DFT results

Si(OEt)4 adsorbed on dried amorphous SiO2, with strained, exposed Si and 1.4 free OH per nm², adsorbed without dissociation, 0.69/nm² by rev-vdW-DF2//r2SCAN+rVV10 (remark: the same calculation in r2SCAN+rVV10 missed its lab check; one small patch, and a learned potential made the glass; the surface is metastable, as it has a lower form; at best metastable, as a reacted form is lower in r2SCAN+rVV10) → adsorption energy, negative when adsorption is favourable -1.73 eV
EtSH adsorbed on bare β-Si3N4(0001), adsorbed without dissociation, 0.67/nm² by RPA@PBEsol//r2SCAN+rVV10 (remark: not checked against measurements; the surface is metastable, as it has a lower form; at best metastable, as a reacted form is lower in r2SCAN+rVV10) → adsorption energy, negative when adsorption is favourable -1.72 eV
GeCl2 adsorbed on hydroxylated α-Al2O3(0001) with 15.3 × 10¹⁴ bridging OH per cm², adsorbed without dissociation, 0.73/nm² by RPBE-D3//r2SCAN+rVV10 (remark: not checked against measurements) → adsorption energy, negative when adsorption is favourable -1.38 eV
CO2 on Ni(111) by optB88-vdW//rev-vdW-DF2 (remark: the same calculation in rev-vdW-DF2 missed its lab check) → surface binding energy of the adsorbate, Eb (negative if bound) -0.21 eV, formation energy relative to H2O(g), CH4(g) and H2(g) 1.66 eV
CH3I on the mixed aluminum/scandium-terminated Al3Sc (111) surface by rev-vdW-DF2 (remark: this method missed its lab check) → surface binding energy of the adsorbate, Eb (negative if bound) -0.78 eV, formation energy relative to CH4(g), HI(g) and H2(g) -0.12 eV
hydroxylated monoclinic HfO2(-111) with 2.3 terminal OH, 2.3 bridging OH and 2.3 H2O per nm², with NH3 adsorbed, adsorbed without dissociation, 0.76/nm² by RPA+rSE@PBEsol//r2SCAN+rVV10 (remark: not checked against measurements) → adsorption energy, negative when adsorption is favourable -1.16 eV
CO2/Si(111):H, with each top-layer Si bonded to a single H, adsorbed without dissociation, 0.87/nm² by rev-vdW-DF2//r2SCAN+rVV10 (remark: not checked against measurements) → adsorption energy, negative when adsorption is favourable -0.13 eV
cyclo-CH(CH2CH3)CH2CH2CH2CH2 adsorption structure on Ru(0001) by optB88-vdW//rev-vdW-DF2 (remark: the same calculation in rev-vdW-DF2 missed its lab check) → surface binding energy of the adsorbate, Eb (negative if bound) -0.95 eV, ΔEf [CH4(g)/H2(g) reference] 3.70 eV